DFT results

formula  space group  system  theory  remark  result
(10-10)-oriented Al3As3In3P2Sb surface  P31m  18.6 Å thin film  HSE06@PBE  -  calculated energy band gap 1.65 eV
Mg2SnBr6  C2/m  sheet, 1 layer  TPSS  doubtful: it includes the strain energy of another functional's geometry  ΔEf -1.38 eV per atom
(1 1 0)-oriented chalcopyrite As2MgSn surface  -  4.3 Å thin film  DFT-LDA  -  CBM depth below vacuum 4.36 eV
(0 0 1)-oriented O4TiZr surface  P2/c  10.2 Å thin film  DFT (PBEsol)  -  E_vac − E_VBM 6.16 eV
cinnabar HgTe  -  Se-on-Te substitution, site fraction 1/12  r2SCAN+D4  doubtful: it includes the strain energy of another functional's geometry  substitution energy E_sub -0.13 eV
In2AlP2Sb  Imm2  -  DFT (PBE)  -  atomic volume 27.5 Å³ per atom
(1 0 0)-oriented HfN6Ti3Zr2 surface  C2/m  4.7 Å thin film  optB88-vdW  doubtful: it includes the strain energy of another functional's geometry  surface energy γ 3.00 J/m^2
(1 0 1)-oriented Ga2S4Zn surface  I-42m  4.6 Å thin film  r2SCAN meta-GGA  doubtful: it includes the strain energy of another functional's geometry  surface energy γ 0.62 J/m^2